Simulation summary

With SCAN, we obtain for tetragonal SrCaPbTiO6 (space group I-4, #82) (remark: doubtful: it includes the strain energy of another functional's geometry) a ΔE_mix vs. I4/m Sr2PbTiO6 and I4/m Ca2PbTiO6 of 0.224 meV/atom.